Simulation summary

Calculations on gaseous GaCl(NMe3) (name: chloro(trimethylamine)gallium) with r²SCAN-D4//ωB97X-D3(BJ) (remark: not checked against measurements; more diffuse functions might bind the anion more; the ion is at best metastable) yield an anion vertical detachment energy of 0.21 eV. With PBE0-D3(BJ)//ωB97X-D3(BJ), we obtain for gaseous SnMe2I2 (name: diiododimethyltin) (remark: not checked against measurements; probably a little low, as the bonds to iodine come out too short) an anion vertical detachment energy of 2.61 eV. Calculations on gaseous HfF (name: hafnium monofluoride) with r²SCAN-D4//ωB97X-D3(BJ) (remark: not checked against measurements; includes a large, rough spin-orbit shift; more diffuse functions might bind the anion more; the ion is at best metastable) yield an anion vertical detachment energy of 0.37 eV. With ωB97M-V//ωB97X-D3(BJ), we obtain for gaseous MoOCl(NMe2) (name: chloro(dimethylamido)oxomolybdenum) (remark: not checked against measurements) an anion vertical detachment energy of 1.59 eV. With B2GP-PLYP-D3(BJ)//ωB97X-D3(BJ), we obtain for gaseous AlCl2(dmae) (name: dichloro(2-dimethylaminoethoxo)aluminium) (remark: not checked against measurements; the ion is at best metastable) an anion vertical detachment energy of 1.46 eV. With r²SCAN-D4//ωB97X-D3(BJ), we obtain for gaseous RuI4 (name: ruthenium tetraiodide) (remark: not checked against measurements; a ground state's spin is unsure; probably a little low, as the bonds to iodine come out too short) an anion vertical detachment energy of 3.74 eV. With ωB97M-V//ωB97X-D3(BJ), we obtain for gaseous CH2(SiCl3)2 (name: bis(trichlorosilyl)methane) (remark: not checked against measurements) an anion vertical detachment energy of 2.85 eV. With ωB97M-V//ωB97X-D3(BJ), we obtain for gaseous c-C3F6O (name: hexafluoropropylene oxide) (remark: not checked against measurements; spin-contaminated) an anion vertical detachment energy (the anion is rearranged) of 4.94 eV. Calculations on gaseous CH2=C=O (name: ketene) with r²SCAN-D4//ωB97X-D3(BJ) (remark: not checked against measurements; the ion is at best metastable) yield an anion vertical detachment energy of 1.10 eV. Calculations on gaseous FeCl(CO)3 (name: tricarbonylchloroiron) with B2GP-PLYP-D3(BJ)//ωB97X-D3(BJ) (remark: not checked against measurements; spin-contaminated) yield an anion vertical detachment energy of 2.65 eV. Calculations on gaseous NbH3 (name: niobium trihydride) with B2GP-PLYP-D3(BJ)//ωB97X-D3(BJ) (remark: not checked against measurements) yield an anion vertical detachment energy of 1.38 eV. Calculations on gaseous CrOF2 (name: difluorooxochromium) with PBE0-D3(BJ)//ωB97X-D3(BJ) (remark: not checked against measurements; the double hybrid and the other functionals disagree) yield an anion vertical detachment energy of 2.84 eV. With ωB97M-V//ωB97X-D3(BJ), we obtain for gaseous W(PH3) (name: (phosphine)tungsten) (remark: not checked against measurements) an anion vertical detachment energy (the anion is rearranged) of 1.45 eV. Calculations on gaseous RuCl2(OH) (name: dichloro(hydroxo)ruthenium) with B2GP-PLYP-D3(BJ)//ωB97X-D3(BJ) (remark: not checked against measurements; an electronic state is unsure) yield an anion vertical detachment energy of 3.66 eV. With ωB97M-V//ωB97X-D3(BJ), we obtain for gaseous SbO2Br (name: bromodioxoantimony) (remark: not checked against measurements; spin-contaminated) an anion vertical detachment energy of 4.26 eV. With B2GP-PLYP-D3(BJ)//ωB97X-D3(BJ), we obtain for gaseous AlCl2(Me-amd) (name: dichloro(N,N'-dimethylacetamidinato)aluminium) (remark: not checked against measurements; the ion is at best metastable) an anion vertical detachment energy of 1.08 eV. Calculations on gaseous RhHCl (name: chlorohydridorhodium) with B2GP-PLYP-D3(BJ)//ωB97X-D3(BJ) (remark: not checked against measurements; not a one-electron transition, so may not be a spectrum's first strong band) yield an anion vertical detachment energy of 3.10 eV. With CCSD(T)//ωB97X-D3(BJ), we obtain for gaseous TiCl2(NH2)2 (name: diamidodichlorotitanium) (remark: not checked against measurements; a large triples correction) an anion vertical detachment energy of 1.93 eV. With ωB97M-V//ωB97X-D3(BJ), we obtain for gaseous AlMe3(SMe2) (name: (dimethyl sulfide)trimethylaluminium) (remark: not checked against measurements; spin-contaminated) an anion vertical detachment energy (the anion is in loosely held pieces) of 3.67 eV. With CCSD(T)//ωB97X-D3(BJ), we obtain for gaseous OsCl (name: osmium monochloride) (remark: not checked against measurements) an anion vertical detachment energy of 2.36 eV. With PBE0-D3(BJ)//ωB97X-D3(BJ), we obtain for gaseous Zr(NMe2) (name: (dimethylamido)zirconium) (remark: not checked against measurements; not a one-electron transition, so may not be a spectrum's first strong band) an anion vertical detachment energy of 0.63 eV. With B2GP-PLYP-D3(BJ)//ωB97X-D3(BJ), we obtain for gaseous InMe3(NHMe2) (name: (dimethylamine)trimethylindium) (remark: not checked against measurements; the ion is at best metastable) an anion vertical detachment energy (the anion is in loosely held pieces) of 1.08 eV. With PBE0-D3(BJ)//ωB97X-D3(BJ), we obtain for gaseous RuOI (name: iodooxoruthenium) (remark: not checked against measurements; an electronic state is unsure; probably a little low, as the bonds to iodine come out too short) an anion vertical detachment energy of 3.01 eV. With B2GP-PLYP-D3(BJ)//ωB97X-D3(BJ), we obtain for gaseous RhHCl2 (name: dichlorohydridorhodium) (remark: not checked against measurements) an anion vertical detachment energy of 3.74 eV.